{"compound": "Ti3SiC2", "space_group": "P63/mmc", "system": "vacancy-mediated migration of zinc, substitutional on the Si site, paired with V_Si", "method": "r²SCAN", "net atomic charge of Zn from Bader analysis, lowest-energy state [e]": -0.71, "local magnetic moment on Zn in the most stable configuration [μB]": 0, "relaxation volume Ω_rel of the lowest-energy state [Å3]": 3.1, "closest Zn-Ti contact in the lowest-energy structure [Å]": 2.73, "closest Zn-Si contact in the lowest-energy structure [Å]": 2.92}
{"compound": "amorphous Ga-Zn oxide (Ga:Zn = 1:2)", "system": "O atom (bonded to 1 Ga and 3 Zn; 2.51 Å from the defect) at interstitial H (charge +1; as a hydroxyl; nearest metals Zn at 2.5 Å, Zn at 2.5 Å, Zn at 2.5 Å, Zn at 2.8 Å and Zn at 2.8 Å)", "method": "r²SCAN", "remark": "such values missed their lab check; a learned potential made the glass", "NQCC C_Q for ¹⁷O [MHz]": -2.81, "asymmetry parameter of the nuclear quadrupole interaction": 0.59}
{"compound": "clean m-ZrO2(001)", "system": "etch step ClF3(g) → ClF (near the surface, with no covalent bond to it) + 2 F (each on 2 Zr), with the surface's O-Zr and O-O formed (ClF3 breaking its Cl-F bond), A = 1.07 nm² per surface cell", "method": "r2SCAN+rVV10", "remark": "not checked against measurements; other bonds change too; the surface is metastable, as it has a lower form", "E(product) − E(separated reactants) [eV]": -4.32}
{"compound": "monoclinic (P21/c) HfO2 with Al on 3.12% of the cation sites and H on 1.56% of the anion sites", "system": "stress-free, one quasi-random Hf31AlO63H cell", "method": "HSE06", "remark": "not checked against measurements", "ε∞ (mean)": 4.23}